Simulation summary

Mo [Im-3m], Ru-Ru pair (Ru on Mo's site), 108-site supercell
functional: DFT (r2SCAN)
pair separation r(Ru–Ru) for the most stable structure identified: 2.92 Å